First-principles data

* w-aluminium nitride, Au substituting for Al, net spin 2 μB at charge 0 and 1 μB at charge -1: DFT-r2SCAN (remark: such values missed their lab check) emission width at 0 K (electron capture at charge 0) 0.42 eV, emission width at 0 K (hole capture at charge -1) 0.41 eV
* 4H-carborundum (P63mc, No. 186), Ga–H complex (Ga_Si–H_i), on the quasi-cubic site of Si, net spin 1 μB at charge -1 and 0 μB at charge -2: DD-r2SCAN (remark: one charge is never the lowest (negative U); the pair isn't bound at some charges; such values missed their lab check) emission width at 0 K (electron capture at charge -1) 0.57 eV, emission width at 0 K (hole capture at charge -2) 0.48 eV
* o-hafnium(IV) oxide (Pca21, No. 29), N substituting for O, on the O site with 4 Hf neighbours at a mean 2.18 Å, net spin 0 μB at charge +5 and 1 μB at charge +4, in a metastable form at charge +5: HISS (remark: it has rearranged away from the named sites; one charge is never the lowest (negative U); an unsure charge correction; a lower structure may be missing; such values missed their lab check) emission width at 0 K (electron capture at charge +5) 0.59 eV
* corundum (aluminum(III) oxide), Sn substituting for Al, net spin 0 μB at charge +1 and 1 μB at charge 0: DFT-HSE06 (remark: one charge is never the lowest (negative U); such values missed their lab check) emission width at 0 K (hole capture at charge 0) 0.73 eV
* monoclinic zirconium(IV) oxide, vanadium substituting for Zr, net spin 1 μB at charge 0 and 2 μB at charge -1: DFT-r2SCAN (remark: the host also self-traps holes; such values missed their lab check) emission width at 0 K (hole capture at charge -1) 0.51 eV